Crystal, Space group, Case, Theory, Remark, Result
Rb2ZnF6, Fm-3m, -, HISS, "doubtful: a missing or small moment may come from starting with too little spin, or none", density of states N(E) averaged over approximately E_F ± 0.2 eV 1.024 states/eV per atom
HfAl, Cmcm, cell parameters taken from HfNi, PBEsol, -, density of states N(E) averaged over approximately E_F ± 0.2 eV 0.550 states/eV per atom; average Fermi velocity 4.912 10⁵ m/s
Zr3Cu2, I4/mmm, -, PBEsol, -, density of states N(E) averaged over approximately E_F ± 0.2 eV 0.746 states/eV per atom; Hill shear modulus 47.99 GPa; Young's modulus E in the Hill approximation 126.7 GPa; C11 167.7 GPa; C12 77.14 GPa; C13 102.3 GPa
Sn2Si3C3, Pm, +0.5% (100) biaxial strain, v2-sregTM, -, density of states N(E) averaged over approximately E_F ± 0.2 eV 0.185 states/eV per atom
Mn2SnS4, Cmmm, -, PBEsol, -, density of states N(E) averaged over approximately E_F ± 0.2 eV 0.121 states/eV per atom; largest local magnetic moment (spin contribution) 4.102 μB
Sc3N2S, Immm, -, HSE06, -, density of states N(E) averaged over approximately E_F ± 0.2 eV 0.196 states/eV per atom
B11 TiAu, -, strained +3.38% in shear between [110] and [001], vdW-DF3-opt2, -, density of states N(E) averaged over approximately E_F ± 0.2 eV 0.529 states/eV per atom; average Fermi velocity 4.116 10⁵ m/s; strain energy 5.687 meV per atom; shear stress 3.211 GPa
SrRuCuSi2, I-4m2, -, MS2, -, density of states N(E) averaged over approximately E_F ± 0.2 eV 0.576 states/eV per atom
ZrTi2VGe2, P4mm, -, optPBE-vdW, -, density of states N(E) averaged over approximately E_F ± 0.2 eV 0.965 states/eV per atom
VS, Pnma, -, AM05, -, density of states N(E) averaged over approximately E_F ± 0.2 eV 0.900 states/eV per atom
V6AlSn, Pm-3, -, r2SCAN, -, density of states N(E) averaged over approximately E_F ± 0.2 eV 1.699 states/eV per atom
ZrTa2Ga4, I4/mmm, -, SCAN+rVV10, -, density of states N(E) averaged over approximately E_F ± 0.2 eV 0.217 states/eV per atom
Zr3Te, Pm-3m, on the lattice of Ti3Te, r2SCAN, -, density of states N(E) averaged over approximately E_F ± 0.2 eV 0.975 states/eV per atom; polarization-averaged intraband plasma energy 6.285 eV; mean ρ_0 × λ over crystal directions 6.912 10⁻¹⁶ Ω m²
Au2Pd2SnSb, R3m, -, r2SCAN, -, density of states N(E) averaged over approximately E_F ± 0.2 eV 0.380 states/eV per atom; polarization-averaged intraband plasma energy 4.898 eV; free-carrier plasma energy in the ab plane 5.315 eV; intraband plasma energy for polarisation parallel to the c axis 3.936 eV; mean ρ_0 × λ over crystal directions 15.65 10⁻¹⁶ Ω m²; basal-plane ρλ 13.95 10⁻¹⁶ Ω m²
AgZrZnSn, Pmmm, -, HSEsol, -, density of states N(E) averaged over approximately E_F ± 0.2 eV 0.266 states/eV per atom; average Fermi velocity 8.024 10⁵ m/s
SrCaZn2Sn2, P3m1, -, LDA, -, density of states N(E) averaged over approximately E_F ± 0.2 eV 0.138 states/eV per atom